Within DFT (r2SCAN), the Mössbauer hyperfine parameters of 121Sb in Cr3 Cu2 S8 Sb1 [R-3m, no. 166] is found to have an isomer shift against InSb (Sb) of 0.20 mm/s, a quadrupole coupling (Sb) of -0.12 mm/s, a field gradient Vzz (Sb) of 0.28 ×10²¹ V/m² and a field gradient's asymmetry (Sb) of 0.00.
The 121Sb Mössbauer spectrum of Ba2Sb [I4/mmm] was studied in r²SCAN+rVV10, where its isomer shift against InSb (Sb) equals 1.21 mm/s, its quadrupole coupling (Sb) equals 1.20 mm/s, its field gradient Vzz (Sb) equals -2.74 ×10²¹ V/m² and its field gradient's asymmetry (Sb) equals 0.00.
Within DFT (r2SCAN), the Mössbauer hyperfine parameters of 121Sb in Ac1 Au1 H1 Sb1 [P3m1, no. 156] is found to have an isomer shift against InSb (Sb) of 1.48 mm/s, a quadrupole coupling (Sb) of 6.31 mm/s, a field gradient Vzz (Sb) of -14.4 ×10²¹ V/m² and a field gradient's asymmetry (Sb) of 0.00.
The Mössbauer hyperfine parameters of 121Sb in Fe6 Sb1 Sc12 [Im-3, no. 204] was studied in DFT (r2SCAN), where its isomer shift against InSb (Sb) equals 1.95 mm/s and its quadrupole coupling (Sb) equals 0.00 mm/s.
Within DFT (r2SCAN), the Mössbauer hyperfine parameters of 121Sb in Sb2 Si2 Tm5 [Cmce, no. 64] is found to have an isomer shift against InSb (Sb) of 1.51 mm/s, a quadrupole coupling (Sb) of 1.30 mm/s, a field gradient Vzz (Sb) of -2.96 ×10²¹ V/m² and a field gradient's asymmetry (Sb) of 0.74.
Within DFT (r2SCAN), the Mössbauer hyperfine parameters of 121Sb in Ba1 Co2 F8 Sb1 [P-1, no. 2] is found to have an isomer shift against InSb (Sb) of -12.60 mm/s, a quadrupole coupling (Sb) of 2.88 mm/s, a field gradient Vzz (Sb) of -6.57 ×10²¹ V/m² and a field gradient's asymmetry (Sb) of 0.48.
Within r²SCAN+rVV10, the 121Sb Mössbauer spectrum of Sr2BiSbSe5 [Cmc21] is found to have an isomer shift against InSb (Sb) of -7.15 mm/s, a quadrupole coupling (Sb) of 3.22 mm/s, a field gradient Vzz (Sb) of -7.33 ×10²¹ V/m² and a field gradient's asymmetry (Sb) of 0.16.
Within r²SCAN+rVV10, the Mössbauer hyperfine parameters of 121Sb in Sb1 Se2 Te1 Y4 [P2/m, no. 10] is found to have an isomer shift against InSb (Sb) of 1.73 mm/s, a quadrupole coupling (Sb) of 0.54 mm/s, a field gradient Vzz (Sb) of -1.22 ×10²¹ V/m² and a field gradient's asymmetry (Sb) of 0.61.
The Mössbauer hyperfine parameters of 121Sb in B2 Nb5 Sb1 [I4/mcm, no. 140] was studied in DFT (r2SCAN), where its isomer shift against InSb (Sb) equals 2.79 mm/s, its quadrupole coupling (Sb) equals -3.69 mm/s, its field gradient Vzz (Sb) equals 8.42 ×10²¹ V/m² and its field gradient's asymmetry (Sb) equals 0.00.
The 121Sb Mössbauer spectrum of La2AuSb [Cmcm] was studied in r²SCAN+rVV10, where its isomer shift against InSb (Sb) equals 0.96 mm/s, its quadrupole coupling (Sb) equals -0.56 mm/s, its field gradient Vzz (Sb) equals 1.27 ×10²¹ V/m² and its field gradient's asymmetry (Sb) equals 0.47.
Within r²SCAN+rVV10, the Mössbauer hyperfine parameters of 121Sb in La1 Sb2 Te6 Tl3 [C2/m, no. 12] is found to have an isomer shift against InSb (Sb) of -6.77 mm/s, a quadrupole coupling (Sb) of 1.32 mm/s, a field gradient Vzz (Sb) of -3.01 ×10²¹ V/m² and a field gradient's asymmetry (Sb) of 0.28.
The Mössbauer hyperfine parameters of 121Sb in Ni1 Sb1 V6 [Pm-3, no. 200] was studied in DFT (r2SCAN), where its isomer shift against InSb (Sb) equals 3.26 mm/s and its quadrupole coupling (Sb) equals 0.00 mm/s.
Within r²SCAN+rVV10, the Mössbauer hyperfine parameters of 121Sb in Ca4 Sb1 Te3 [Pm-3m, no. 221] is found to have an isomer shift against InSb (Sb) of 0.55 mm/s and a quadrupole coupling (Sb) of 0.00 mm/s.
The Mössbauer hyperfine parameters of 121Sb in In1 Pd2 Sb1 [P-6m2, no. 187] was studied in DFT (r2SCAN), where its isomer shift against InSb (Sb) equals -0.26 mm/s, its quadrupole coupling (Sb) equals -1.75 mm/s, its field gradient Vzz (Sb) equals 4.00 ×10²¹ V/m² and its field gradient's asymmetry (Sb) equals 0.00.
Within DFT (r2SCAN), the 121Sb Mössbauer spectrum of ScRuRhSb [F-43m] is found to have an isomer shift against InSb (Sb) of 3.39 mm/s and a quadrupole coupling (Sb) of 0.00 mm/s.
Within r²SCAN+rVV10, the Mössbauer hyperfine parameters of 121Sb in I6 Sb1 Sr1 Tl1 [P312, no. 149] is found to have an isomer shift against InSb (Sb) of -8.45 mm/s, a quadrupole coupling (Sb) of 0.01 mm/s, a field gradient Vzz (Sb) of -0.016 ×10²¹ V/m² and a field gradient's asymmetry (Sb) of 0.00.
The 121Sb Mössbauer spectrum of La2Au4Ga3Sb [P-4m2] was studied in DFT (r2SCAN), where its isomer shift against InSb (Sb) equals -0.42 mm/s, its quadrupole coupling (Sb) equals 4.36 mm/s, its field gradient Vzz (Sb) equals -9.95 ×10²¹ V/m² and its field gradient's asymmetry (Sb) equals 0.00.
Within r²SCAN+rVV10, the Mössbauer hyperfine parameters of 121Sb in Bi1 Sb1 Sr2 Zn1 [Cmc21, no. 36] is found to have an isomer shift against InSb (Sb) of 1.06 mm/s, a quadrupole coupling (Sb) of 7.84 mm/s, a field gradient Vzz (Sb) of 17.9 ×10²¹ V/m² and a field gradient's asymmetry (Sb) of 0.99.
Within DFT (r2SCAN), the Mössbauer hyperfine parameters of 121Sb in Ni3 Pt4 Sb1 [I4/mmm, no. 139] is found to have an isomer shift against InSb (Sb) of 1.93 mm/s, a quadrupole coupling (Sb) of 0.52 mm/s, a field gradient Vzz (Sb) of -1.18 ×10²¹ V/m² and a field gradient's asymmetry (Sb) of 0.00.
Within DFT (r2SCAN), the Mössbauer hyperfine parameters of 121Sb in B1 Ba1 O4 Sb1 [Pnma, no. 62] is found to have an isomer shift against InSb (Sb) of -3.03 mm/s, a quadrupole coupling (Sb) of 21.44 mm/s, a field gradient Vzz (Sb) of -48.9 ×10²¹ V/m² and a field gradient's asymmetry (Sb) of 0.35.
Within DFT (r2SCAN), the Mössbauer hyperfine parameters of 121Sb in Cu5 Rh6 Sb1 [Cmmm, no. 65] is found to have an isomer shift against InSb (Sb) of 3.18 mm/s, a quadrupole coupling (Sb) of 1.22 mm/s, a field gradient Vzz (Sb) of -2.79 ×10²¹ V/m² and a field gradient's asymmetry (Sb) of 0.52.
Within r²SCAN+rVV10, the Mössbauer hyperfine parameters of 121Sb in Bi2 Na3 Sb1 Sr3 [P-62m, no. 189] is found to have an isomer shift against InSb (Sb) of 1.34 mm/s, a quadrupole coupling (Sb) of 3.05 mm/s, a field gradient Vzz (Sb) of -6.96 ×10²¹ V/m² and a field gradient's asymmetry (Sb) of 0.00.
The Mössbauer hyperfine parameters of 121Sb in Ga1 Sb1 Sr2 Te5 [Cmc21, no. 36] was studied in r²SCAN+rVV10, where its isomer shift against InSb (Sb) equals -6.56 mm/s, its quadrupole coupling (Sb) equals 2.81 mm/s, its field gradient Vzz (Sb) equals -6.40 ×10²¹ V/m² and its field gradient's asymmetry (Sb) equals 0.17.
The Mössbauer hyperfine parameters of 121Sb in Li3 Mg2 S6 Sb1 [C2/m, no. 12] was studied in DFT (r2SCAN), where its isomer shift against InSb (Sb) equals 3.10 mm/s, its quadrupole coupling (Sb) equals -0.34 mm/s, its field gradient Vzz (Sb) equals 0.78 ×10²¹ V/m² and its field gradient's asymmetry (Sb) equals 0.27.
The Mössbauer hyperfine parameters of 121Sb in As1 Ca2 O1 Sb1 Sr2 [I4mm, no. 107] was studied in r²SCAN+rVV10, where its isomer shift against InSb (Sb) equals 1.83 mm/s, its quadrupole coupling (Sb) equals -0.29 mm/s, its field gradient Vzz (Sb) equals 0.66 ×10²¹ V/m² and its field gradient's asymmetry (Sb) equals 0.00.
Within DFT (r2SCAN), the Mössbauer hyperfine parameters of 121Sb in Ce1 Mo2 O9 Sb1 [C2/c, no. 15] is found to have an isomer shift against InSb (Sb) of -3.81 mm/s, a quadrupole coupling (Sb) of 17.51 mm/s, a field gradient Vzz (Sb) of -39.9 ×10²¹ V/m² and a field gradient's asymmetry (Sb) of 0.06.
Within DFT (r2SCAN), the Mössbauer hyperfine parameters of 121Sb in Ga3 O14 Sb1 Si2 Sr3 [P321, no. 150] is found to have an isomer shift against InSb (Sb) of 8.39 mm/s, a quadrupole coupling (Sb) of 1.63 mm/s, a field gradient Vzz (Sb) of -3.71 ×10²¹ V/m² and a field gradient's asymmetry (Sb) of 0.00.
Within DFT (r2SCAN), the 121Sb Mössbauer spectrum of BaMgSbF7 [P21/c] is found to have an isomer shift against InSb (Sb) of -8.76 mm/s, a quadrupole coupling (Sb) of 8.66 mm/s, a field gradient Vzz (Sb) of -19.8 ×10²¹ V/m² and a field gradient's asymmetry (Sb) of 0.11.
The Mössbauer hyperfine parameters of 121Sb in Heusler Fe2TiSb was studied in DFT (r2SCAN), where its isomer shift against InSb (Sb) equals 4.23 mm/s, its quadrupole coupling (Sb) equals 0.54 mm/s, its field gradient Vzz (Sb) equals -1.23 ×10²¹ V/m² and its field gradient's asymmetry (Sb) equals 0.00.
Within DFT (r2SCAN), the Mössbauer hyperfine parameters of 121Sb in aurostibite (gold diantimonide) is found to have an isomer shift against InSb (Sb) of -2.18 mm/s, a quadrupole coupling (Sb) of 1.15 mm/s, a field gradient Vzz (Sb) of -2.62 ×10²¹ V/m² and a field gradient's asymmetry (Sb) of 0.00.
The Mössbauer hyperfine parameters of 121Sb in Cu1 Sb1 Se4 Zn2 [I-42m, no. 121] was studied in r²SCAN+rVV10, where its isomer shift against InSb (Sb) equals -8.02 mm/s, its quadrupole coupling (Sb) equals 2.35 mm/s, its field gradient Vzz (Sb) equals -5.37 ×10²¹ V/m² and its field gradient's asymmetry (Sb) equals 0.00.
The Mössbauer hyperfine parameters of 121Sb in ordered Cs2KSb0.5As0.5 [P-6m2, no. 187] was studied in r²SCAN+rVV10, where its isomer shift against InSb (Sb) equals 0.94 mm/s, its quadrupole coupling (Sb) equals -1.14 mm/s, its field gradient Vzz (Sb) equals 2.59 ×10²¹ V/m² and its field gradient's asymmetry (Sb) equals 0.00.